Computed values

Calculations on a surface Si atom (bonded to 4 O, and to S of the adsorbate; 1.5 Å below the adsorbate-free surface's top heavy atom) beside intact adsorbed BuSH on dehydrated a-SiO₂ (strained, exposed Si sites, 1.4 free OH nm⁻²) (surface coverage 0.69 nm⁻²) with r2SCAN on r2SCAN+rVV10 geometries (remark: one small patch, and a learned potential made the glass; the surface is metastable, as it has a lower form) yield a ground-state Bader charge of Si of 3.16 e and a Bader charge of Si with the core hole (hole charge included) of 3.05 e.
With r2SCAN on r2SCAN+rVV10 geometries, we obtain for a surface Si atom (bonded to H and 3 Si; 0.9 Å below the adsorbate-free surface's top heavy atom) beside reacted Cl2 (split into 2 × Cl (on Si)) on Si(111) slab with every first-layer Si singly terminated by H (surface coverage 0.87 nm⁻²) (remark: other products may be lower) a ground-state Bader charge of Si of 0.47 e and a Bader charge of Si with the core hole (hole charge included) of -0.84 e.